crystal	case	theory	remark	result
Zn on Si's site near the interface of amorphous SiO$_2$ on amorphous InGaZnO$_4$ (model 2)	z = 1.9 Å into a-SiO$_2$ (z = 0 at interface 2), bonding neighbors: 4 O	r2SCAN	one site in one model; includes a wider rearrangement of the stack; involves a charge at which the stack's own anions bond to each other; not converged with the cell's size; the same calculation in HSE06 missed its lab check	transition level above valence band of amorphous InGaZnO4 (0/-2) 0.80 eV
Sn_Ga-F complex near the a-HfO$_2$/a-InGaZnO$_4$ interface	within non-crystalline InGaZnO$_4$, 1.1 Å from interface no. 1	TASK	one site in one model; a metastable level in HSE06; the glass itself may hold the carrier; the passivant doesn't stay bonded at the defect; includes a wider rearrangement of the stack; involves a charge at which the stack's own anions bond to each other; the same calculation in HSE06 missed its lab check	transition level above valence band of amorphous InGaZnO4 (+2/+1) 0.62 eV
F_i near the a-Al$_2$O$_3$/a-InGaZnO$_4$ interface	6.3 Å inward from interface 2 in amorphous InGaZnO$_4$, bonded to 2 In at q = +1 and to 2 In + 1 Zn at q = -1	TASK	one site in one model; includes a wider rearrangement of the stack; involves a charge at which the stack's own anions bond to each other; the defect moves or rebonds away from this site; not converged with the cell's size; its depth differs with its charge; the same calculation in HSE06 missed its lab check	transition level above valence band of amorphous InGaZnO4 (+1/-1) 0.24 eV